* hafnium tantalum niobium carbide (HfTaNbC3) [Imm2, No. 44], (010) slab, 6.7 Å thick layer: rev-vdW-DF2 work function 3.58 eV
* intermetallic TiCu6Al [Pmm2, No. 25], neutral Al-on-Ti antisite defect, 32-atom supercell, referenced to the pure elements: MACE-MPA-0 (machine-learned potential) defect formation energy -0.57 eV